Simulation summary

Within r2SCAN, In₄GaAsSb₄ (Imm2) (remark: without LO-TO splitting) is found to have a highest phonon wavenumber at q = 0 (without LO–TO splitting) of 209 cm-1.
RuPt₃Ni₂ (P3m1) was studied in r2SCAN (remark: without LO-TO splitting), where its highest phonon wavenumber at q = 0 (without LO–TO splitting) equals 263 cm-1.
Within PBEsol, MgRh₅ (R32) (pressure: 3 GPa) (remark: without LO-TO splitting) is found to have a highest phonon wavenumber at q = 0 (without LO–TO splitting) of 342 cm-1.
Within HSE06, rhombohedral Bi (R-3m) (+0.8% (11-20) biaxial strain) (remark: without LO-TO splitting) is found to have a highest phonon wavenumber at q = 0 (without LO–TO splitting) of 117 cm-1. As measured, unstrained Bi (rhombohedral, R-3m) has a highest zone-centre phonon of 90 cm⁻¹ (single crystal, 300 K, Raman scattering).
Within HSE06, MgAlIn2 (I-4m2) (-1.5% biaxial strain in the (001) plane) (remark: without LO-TO splitting) is found to have a highest phonon wavenumber at q = 0 (without LO–TO splitting) of 198 cm-1.
Ag₂CuAsO₄ (I-4) was studied in r2SCAN (remark: without LO-TO splitting), where its highest phonon wavenumber at q = 0 (without LO–TO splitting) equals 733 cm-1.
AuInSn (P4₂/mmc) was studied in LDA (remark: without LO-TO splitting), where its highest phonon wavenumber at q = 0 (without LO–TO splitting) equals 161 cm-1.
Sn3Ge5 (Cm) (+3% biaxial strain in the (001) plane, other dimensions held) was studied in MACE-MPA-0 (machine-learned potential) (remark: without LO-TO splitting), where its highest phonon wavenumber at q = 0 (without LO–TO splitting) equals 207 cm-1.
W₂Ta₂C₃ (C2/m) was studied in PET-OMat-S (machine-learned potential) (remark: without LO-TO splitting), where its highest phonon wavenumber at q = 0 (without LO–TO splitting) equals 714 cm-1.
Within MACE-MPA-0 (machine-learned potential), Nb₇Cu (P4/mmm) (remark: without LO-TO splitting) is found to have a highest phonon wavenumber at q = 0 (without LO–TO splitting) of 209 cm-1.
Within PET-MAD-S 1.6 (machine-learned potential), Zn4Mg2Se4TeS (Cm) (remark: without LO-TO splitting) is found to have a highest phonon wavenumber at q = 0 (without LO–TO splitting) of 338 cm-1.
GaAl₂As₃ (I-4m2) (-1.2% (110) biaxial strain) was studied in PBEsol (remark: without LO-TO splitting), where its highest phonon wavenumber at q = 0 (without LO–TO splitting) equals 386 cm-1.
In2Al5As4Bi3 (R3m) (on the lattice of In2Al5As4Sb3) was studied in PET-MAD-S 1.6 (machine-learned potential) (remark: without LO-TO splitting), where its highest phonon wavenumber at q = 0 (without LO–TO splitting) equals 377 cm-1.
Within rVV10, Cu₂Ga₂S₅ (P-3m1) (at the lattice parameters of Mn₂Ga₂S₅) (remark: without LO-TO splitting) is found to have a highest phonon wavenumber at q = 0 (without LO–TO splitting) of 377 cm-1.
MgZnO₂ (R3m) (pressure: 10 GPa) was studied in PBEsol (remark: without LO-TO splitting), where its highest phonon wavenumber at q = 0 (without LO–TO splitting) equals 594 cm-1.
Within r2SCAN, chalcopyrite AgTlSe₂ (-1.5% (100) biaxial strain) (remark: without LO-TO splitting) is found to have a highest phonon wavenumber at q = 0 (without LO–TO splitting) of 176 cm-1.